First-principles data

With HSE06 on r2SCAN geometries, we obtain for an O atom (bonded to 1 Ga and 2 Zn; 3.65 Å from the defect) at interstitial H (charge -1; as a hydroxyl; nearest metals Ga at 2.6 Å, In at 2.9 Å, In at 3.0 Å, Ga at 3.8 Å and Zn at 3.8 Å) in amorphous InGaZnO4 of low density (4.75 g/cm³) (remark: such values missed their lab check; a learned potential made the glass; metals trap two of the electrons, and in HSE06 such forms are almost never as stable as charge +1) an oxygen-17 quadrupolar coupling C_Q of 4.77 MHz.